DFT results

Q: What does GGA-PBEsol give for a (110)-oriented film of Y2RuCo (~7 Å thick)?
A: The net magnetic moment μ is 0.25 Bohr magnetons per atom.

Task: estimate the r²SCAN+rVV10 result for the (100) surface of Ba2CrO3F [P4/nmm] (9.8 Å film).
Answer: net magnetic moment μ 0.43 Bohr magnetons per atom